[TASK] alpha-NO2 (remark: doubtful): me* = 7.76 m₀
[DFT (r2SCAN)] B2Ba2MgO6 (space group R-3m, rhombohedral): me* = 0.85 m₀
[DFT-PBEsol] BaSrPb2Te4 (space group P2/m): me* = 0.19 m₀
[TM] 2H-Te2W, external pressure of 2 GPa: me* = 0.40 m₀
[r²SCAN+D3(BJ)] C2H4N2S2 (space group P21/c, monoclinic): me* = 1.20 m₀
[DFT-PBEsol] Be4Hg2S3Se3 (space group P3m1, trigonal): me* = 0.20 m₀
[DFT-PBEsol] LiNaTe2Zn (space group P3m1, trigonal), (0001)-plane biaxial strain: +3%, cell clamped out of plane: me* = 0.10 m₀
[DFT (LDA)] Mg4Sn3GeAs8 (space group P1), -1% uniaxial strain along [001]: me* = 0.06 m₀
[r²SCAN+D3(BJ)] C2CuN3 (space group Cmcm, orthorhombic): me* = 0.37 m₀
[DFT-PBEsol] AgNbO4Zn (space group I-4, tetragonal): me* = 0.61 m₀
[HLE17] BaGeO5Zr (space group C2/c, monoclinic): me* = 0.74 m₀
[DFT (LDA)] BaP2SrZn (space group Cmc21, orthorhombic): me* = 0.30 m₀
[DFT (r2SCAN)] Rh4S3Sb4Se (space group R3, rhombohedral), under biaxial strain of +1.5% in the (0001) plane (remark: doubtful): me* = 1.93 m₀
[DFT (LDA)] BaNa2Nb2O7 (space group I4/mmm, tetragonal): me* = 0.39 m₀
[hybrid DFT (HSE06)] AsAuO6Sr2 (space group C2/m, monoclinic), under biaxial strain of -0.75% in the (010) plane: me* = 2.55 m₀
[GLLB-SC] AlGaN2 (space group Cm, monoclinic), under biaxial strain of -0.75% in the (100) plane: me* = 0.27 m₀